formula, symmetry, case, theory, remark, result
HfPtSi, "F4̄3m, #216", under uniaxial strain of +2% in the [001] direction, PET-OMAD-S+D3(BJ) (machine-learned potential), -, strain energy E_s 3.175 meV/atom; uniaxial stress σ (positive in tension) 2.795 GPa
rock-salt lead selenide, -, (111) in-plane biaxial strain of -1%, PBEsol, -, strain energy E_s 1.333 meV/atom; average in-plane stress (tensile positive) -0.675 GPa
Al4S3Se3, P2/m, +1.5% uniaxial strain along [100], PBE+D3(BJ), -, strain energy E_s 1.706 meV/atom; uniaxial stress σ (positive in tension) 1.867 GPa
Sn₂GeSi, "Pm, #6", "ε = -3% along [001], all other strain components zero", r2SCAN, -, strain energy E_s 10.32 meV/atom; uniaxial stress σ (positive in tension) -3.990 GPa
WReS₄, -, "two-dimensional crystal, +1% in-plane biaxial strain", SevenNet-0 (machine-learned potential), -, strain energy E_s 2.626 meV/atom; avg. in-plane σ_2D (tension > 0) 1.407 N/m
magnesium arsenide (Mg₃As₂), "Pn3̄m, #224", (001) in-plane biaxial strain of +2.4%, r2SCAN, -, strain energy E_s 9.293 meV/atom; average in-plane stress (tensile positive) 2.568 GPa
Li₂BiNbO₆, "R3, #146", (101̄0) in-plane biaxial strain of -2%, PBE, -, strain energy E_s 7.215 meV/atom; average in-plane stress (tensile positive) -4.797 GPa
HfVSe4, -, "sheet, +1% biaxial strain in its plane", MACE-MPA-0 (machine-learned potential), -, strain energy E_s 1.483 meV/atom; avg. in-plane σ_2D (tension > 0) 0.621 N/m
NaLaTi2O6, I-42m, -2.4% biaxial strain in the (100) plane, SevenNet-l3i5+D3(BJ) (machine-learned potential), -, strain energy E_s 15.06 meV/atom; average in-plane stress (tensile positive) -9.033 GPa
Ga₂PBi, "R3m, #160", "ε = -3% along [0001], all other strain components zero", SevenNet-l3i5 (machine-learned potential), -, strain energy E_s 6.803 meV/atom; uniaxial stress σ (positive in tension) -2.864 GPa
PbSiGe₂, "P3m1, #156", (0001) in-plane biaxial strain of +0.8%, PET-OMAD-S (machine-learned potential), -, strain energy E_s 1.067 meV/atom; average in-plane stress (tensile positive) 0.812 GPa
cobalt aluminide (CoAl), "P2₁3, #198", under uniaxial strain of +0.5% in the [001] direction, SevenNet-l3i5 (machine-learned potential), -, strain energy E_s 0.176 meV/atom; uniaxial stress σ (positive in tension) 0.921 GPa
mu-Nb6Co7, R-3m, +1% biaxial strain in the (0001) plane, PET-OMat-S (machine-learned potential), -, strain energy E_s 3.046 meV/atom; average in-plane stress (tensile positive) 3.463 GPa
Y₂SSe₂, "P6̄m2, #187", (0001) in-plane biaxial strain of +1%, SCAN, -, strain energy E_s 2.967 meV/atom; average in-plane stress (tensile positive) 1.626 GPa
Pb₅SSeTe₃, "I4mm, #107", under uniaxial strain of +1.6% in the [001] direction, PBE, -, strain energy E_s 1.092 meV/atom; uniaxial stress σ (positive in tension) 0.608 GPa
Ga₄AsSb₃, "Amm2, #38", under uniaxial strain of -1% in the [010] direction, PBE, -, strain energy E_s 0.705 meV/atom; uniaxial stress σ (positive in tension) -0.768 GPa
HfVO₄, "Cmmm, #65", under uniaxial strain of +0.8% in the [100] direction, SevenNet-0 (machine-learned potential), -, strain energy E_s 0.703 meV/atom; uniaxial stress σ (positive in tension) 2.425 GPa
Ga₆PN₅, "P31m, #157", (0001) in-plane biaxial strain of +1%, PBEsol, -, strain energy E_s 2.784 meV/atom; average in-plane stress (tensile positive) 3.455 GPa
silica (SiO₂), "C2/c, #15", "ε = +1.6% along [001], all other strain components zero", non-SCC DFTB (tight binding), -, strain energy E_s 0.682 meV/atom; uniaxial stress σ (positive in tension) 1.021 GPa
MoFeB₂, "Pmc2₁, #26", "(100) biaxial strain, ε_∥ = +2%, ε_⊥ = 0", SevenNet-l3i5 (machine-learned potential), -, strain energy E_s 13.98 meV/atom; average in-plane stress (tensile positive) 11.46 GPa
Co₂Ni₂CuPd, "P3m1, #156", under uniaxial strain of -2% in the [0001] direction, MACE-MPA-0 (machine-learned potential), -, strain energy E_s 4.543 meV/atom; uniaxial stress σ (positive in tension) -6.082 GPa
Al₂AsSb, "R3m, #160", "(112̄0) biaxial strain, ε_∥ = +2%, ε_⊥ = 0", TPSS, -, strain energy E_s 9.042 meV/atom; average in-plane stress (tensile positive) 2.658 GPa
CsSnI₂Br, "P4/mmm, #123", (001) in-plane biaxial strain of +1.6%, revPBE, doubtful, strain energy E_s 2.827 meV/atom
AgInBi, Imm2, +1% uniaxial strain along [010], PBE+D3(BJ), doubtful, strain energy E_s 0.222 meV/atom